Calculated properties

Calculations on beta1-divanadium hydride (relaxed using the r2SCAN functional, b the shortest axis and c the longest) with HSE06 (remark: the lattice has imaginary phonons at 295 K in one or more functionals) yield a Fermi velocity averaged over the Fermi surface of 5.59 ×10⁵ m/s.
With r2SCAN+rVV10//rev-vdW-DF2, we obtain for MoO2Br2* → MoO2Br* + Br* on Mo(110) precovered with 10.7 O/nm² (A = 1.12 nm²) (remark: this method puts whole depositions too far uphill; the layer rearranges into a higher form than its reference, and a lower one may exist; it may split as it lands; the layer has a lower arrangement that the search missed) a ΔE_rxn (species adsorbed separately) of -0.57 eV.
Calculations on an O atom (bonded to 3 Ga; 3.68 Å from the defect) at an O vacancy holding one H (charge -1; as H on metal; the missing O was bonded to 1 In, 2 Ga and 1 Zn; nearest metals Ga at 1.8 Å, In at 2.0 Å, In at 2.2 Å, Zn at 2.5 Å and In at 3.2 Å) in amorphous In-Ga-Zn-O (In:Ga:Zn = 1:2:1) with r²SCAN (remark: such values missed their lab check; a learned potential made the glass; the structure isn't a minimum in HSE06; metals trap two of the electrons, and in HSE06 such forms are almost never as stable as charge +1) yield a ¹⁷O NMR quadrupolar coupling parameter C_Q of 5.34 MHz and an asymmetry η_Q of the quadrupole coupling tensor of 0.81.
Calculations on Cu substituting for Rh at the Σ3 (111)[1-10] symmetric tilt grain boundary in CsCl-type RhAl (one solute atom per 0.61 nm²) with RPBE (remark: not checked against measurements; the fracture surfaces are metastable) yield a free-surface minus interface segregation energy per solute atom (Rice-Wang, negative = embrittling), with the most stable site on either fracture surface of -1.07 eV.